Calculated properties

Within r2SCAN, TcP3 in Pnma is found to have a coherence fraction κ_C/(κ_P + κ_C) at room temperature from r2SCAN BTE calculations of 1 %, a ratio of the largest to the smallest principal lattice thermal conductivity at room temperature calculated with r2SCAN of 1.6, a r2SCAN phonon thermal conductivity κ_ph in the direction of poorest heat conduction at room temperature of 20.83 W m⁻¹ K⁻¹, a mean phonon Γ/ω (r2SCAN, 300 K) of 0.4 %, a r2SCAN-BTE phonon thermal conductivity at room temperature, maximised over all directions of 33.73 W m⁻¹ K⁻¹ and a phonon mean free path at which the normalized cumulative κ_L reaches 0.5 (BTE with r2SCAN, T = 300 K) of 81.4 nm. KCu8Se8 in Cmmm (wavelength: 633, thickness: 10) was studied in r²SCAN, from the optical spectrum, where its free-carrier plasma energy equals 3.31 eV.